## gas-phase electron-impact dissociative ionization e + WS3 → WS2⁺ + S + 2e
B2GP-PLYP-D3(BJ)//ωB97X-D3(BJ) results
remark: not checked against measurements; spin-contaminated
E_th (thermochemical, 0 K): 13.16 eV

## SiI4 adsorbed at the hydroxylated (001) surface of anatase TiO2, with a terminal OH density of 4.7 nm⁻², undissociated, 0.78 molecules/nm²
r²SCAN+rVV10 results
remark: the real surface's reconstruction is left out
total Bader charge summed over the adsorbate atoms, net of nuclear charge: 0.08 e
vacuum level shift ΔE_vac due to adsorption: -0.16 eV

## non-crystalline InGaZnO4, O atom (bonded to 3 Ga; 2.53 Å from the defect) at an O vacancy holding one H (charge +1; as H on metal; the missing O was bonded to 1 In, 1 Ga and 1 Zn; nearest metals Zn at 1.9 Å, Ga at 2.0 Å, In at 2.2 Å, Ga at 2.6 Å and Ga at 2.9 Å)
r2SCAN results
remark: not checked against measurements; a learned potential made the glass; without the cell's charged background, about 0.2 eV higher per unit of positive charge; with the core hole its sign may differ
O 1s binding energy shift without final-state effects, relative to the O average in the defect-free film: 0.25 eV
O 1s BE shift (initial state only, same atom, defective minus pristine): 0.20 eV

## gaseous Ta(NEt)F3, name: (ethylimido)trifluorotantalum
ωB97M-V without VV10//ωB97X-D3(BJ) results
remark: not checked against measurements
α_iso (static, electronic): 10.7 Å3

## two-atom system of uncharged Ru and Ir in free space, lowest unrestricted SCF solution located
scalar-relativistic r²SCAN results
remark: spin-contaminated, so the true ground state's may differ
twice the total spin projection (2S_z) at 1.8 Å: 1

## SiF4 on α-cristobalite SiO2(101) with 2.4 trimethylsiloxy and 2.4 OH groups per nm², undissociated, 0.61 molecules/nm²
ωB97M-V//r²SCAN+rVV10 results
remark: not checked against measurements; one of several forms of this termination; at best metastable, as a reacted form is lower in r2SCAN+rVV10
adsorption energy E_ads (negative = exothermic): -0.41 eV

## GeAsSe (Pnna), point defect F_Se, growth conditions chosen to minimise the dopant's formation energy, chemical potentials of -3.33 eV (F) and -0.5 eV (Se) referenced to the elements
r²SCAN+rVV10 with HSE06 band edges results
remark: not checked against measurements
defect formation energy at the valence band maximum (q = +1): 0.29 eV
defect formation energy at the valence band maximum (q = 0): 1.46 eV
defect formation energy at the valence band maximum (q = -1): 2.67 eV
formation energy with the Fermi level at midgap: 1.42 eV

## gas-phase reaction Ru(tmm)(CO)2 + SiH3NHSiH3 → RuH(N(SiH3)2)(tmm)(CO)2, second reactant: a molecular model of an imide bridge; surface modeled: silicon nitride; tmm: trimethylenemethane
transition-state theory with Eckart tunneling on ωB97M-V//ωB97X-D3(BJ) results
remark: not checked against measurements; in ωB97M-V at 300 °C it's limited by the product's own Gibbs energy, so only an upper bound; the pair has a much lower bound form, so the molecule may stay on the site instead; a species has a lower, rearranged form; needs a change of spin, so may be far slower; a species is a high-lying triplet, not what would really form
common logarithm of the limiting high-pressure second-order rate constant in cm³/(molecule·s) at 100 °C via the singlet pathway: -36.8
common logarithm of the limiting high-pressure second-order rate constant in cm³/(molecule·s) at 200 °C via the singlet pathway: -31.9
common logarithm of the limiting high-pressure second-order rate constant in cm³/(molecule·s) at 300 °C via the singlet pathway: -28.6
common logarithm of the limiting high-pressure second-order rate constant in cm³/(molecule·s) at 400 °C via the singlet pathway: -26.3

## Pd (Fm-3m), point defect Cl_i, lowest-energy site, Cl coordinated by 6 Pd
r2SCAN results
remark: run without spin, though r2SCAN would give the crystal moments; rough, from a coarse k-mesh
relaxation volume ΔV_rel: 23.2 Å3

## unmodified Cu2O (111) surface, ordered monolayer of the thiol C6H5F9S (R-SH → RS* + H*, R = 1H,1H,2H,2H-perfluorohexyl, H* on a surface anion), grafting density 2.15 molecules/nm², 2 per simulation cell
rev-vdW-DF2 results
remark: this kind of calculation missed its lab check; such tilts were far too large; a non-stoichiometric surface may be more stable; includes a rearrangement of the surface
tail tilt ⟨θ⟩ from the surface normal: 63 degrees

## bare α-Al2O3 (0001) substrate, intact adsorbed RuCp2, surface concentration Γ = 0.73 nm⁻²
r²SCAN on r²SCAN+rVV10 geometries results
adsorbate-induced VL shift vs. the surface before adsorption: -0.89 eV

## (21-31) TB in hcp-Ru
r2SCAN results
shortest Ru-Ru contact: 2.33 Å